Simulation summary

crystal, symmetry, functional, result
SrRuIrP₂, I4̄m2, DFT (r2SCAN), interband ε2 (3 eV) 11; interband ε2 (5 eV) 6.5
YRh₄In, F4̄3m, DFT (r2SCAN), interband ε2 (3 eV) 10; interband ε2 (5 eV) 8.2
Zr₃Ir, I4̄2m, DFT (r2SCAN), interband ε2 (3 eV) 13; interband ε2 (5 eV) 11
MgPd₃Ga, Cmcm, DFT (r2SCAN), interband ε2 (3 eV) 7.7; interband ε2 (5 eV) 6.0
Ni2ZnAs, P21/c, DFT (r2SCAN), interband ε2 (3 eV) 15; interband ε2 (5 eV) 9.7
Mg₃Au₂, I4/mmm, DFT (r2SCAN), interband ε2 (0.5 eV) 73; interband ε2 (0.75 eV) 56; interband ε2 (1 eV) 31; interband ε2 (1.25 eV) 29; interband ε2 (1.5 eV) 22; interband ε2 (2 eV) 14
BaMg₄Au₂, P4₂/mnm, DFT (r2SCAN), interband ε2 (0.5 eV) 87; interband ε2 (0.75 eV) 46; interband ε2 (1 eV) 45; interband ε2 (1.25 eV) 37; interband ε2 (1.5 eV) 29; interband ε2 (2 eV) 18
Tl5Ca3Cl12, P-62m, r²SCAN+rVV10, interband ε2 (0.5 eV) 4.7; interband ε2 (0.75 eV) 0.94; interband ε2 (1 eV) 0.23; interband ε2 (1.25 eV) 0.35; interband ε2 (1.5 eV) 0.60; interband ε2 (2 eV) 0.44